{"formula": "bulk NiO", "sg": "Fm-3m", "case": "etch reaction NiO(s) + 2 CH3COOH(g) → Ni(CH3COO)2(g) + H2O(g)", "xc": "r²SCAN+rVV10", "remark": "a structure isn't fully relaxed; another spin state is close in energy", "overall reaction energy per atom removed [eV]": 1.27}
{"formula": "V_O defect in the interface region of a-ZrO2 on a-Al2O3", "case": "distance to interface 2 = 0.3 Å, in a-Al2O3, nearest neighbors 1 × Al, 2 × Zr", "xc": "HSE06", "remark": "one site in one model", "net spin moment (charge state +1) [μB]": 1, "shortest distance across the vacancy, Zr-Zr (charge state +1) [Å]": 3.45, "largest Hirshfeld spin of one atom, on Zr (charge state +1) [μB]": 0.33}